1. tetragonal HfSiO₄ (hafnium(IV) silicate) [I4₁/amd, no. 141], B_Si-B_Si complex, charge -1, spin 1/2, about C1 symmetry, nucleus: Hf with 8 O at 2.08 to 2.37 Å, 2.32 Å from the atom with the most spin: DD-PBE0 on HSE06 geometries (remark: this charge is never the stable one) spin-up minus spin-down electron count in the atom's Voronoi cell -0.011 electrons
2. cubic BN (F-43m) containing 2.7×10²¹ cm⁻³ substitutional Ge on N sites (3.12% site fraction), periodic array of neutral dopants, at the undoped r2SCAN lattice, site symmetry 3m, no spin-orbit coupling: HSE06 on r²SCAN geometries (remark: not checked against measurements; another form is close in energy, and other methods may prefer it) shift on doping of the fourth-lowest level into which the valence band edge splits (majority spin) 1.843 eV, spectral weight of the fourth-lowest level into which the valence band edge splits (majority spin) 14 %
3. O(ads) on Ir(111) precovered with C5H5 at 1.9 groups/nm², 1.61 nm² cell: optB88-vdW//rev-vdW-DF2 (remark: the same calculation in rev-vdW-DF2 missed its lab check on clean surfaces; the layer has a lower arrangement that the search missed; the clean surface's cell may differ in width) change in E_ads with respect to the pristine surface (positive = less strongly bound) 0.00 eV
4. orthorhombic NiSi (nickel monosilicide) [Pnma, no. 62], Al–Al solute pair (both atoms on Si lattice sites), MnP type structure, 96-site supercell, 2.98 Å apart, on lattice sites 3.16 Å apart, sharing 2 host neighbours: DFT-r2SCAN (remark: not checked against measurements) binding energy E_b (positive values indicate an attractive interaction) 0.013 eV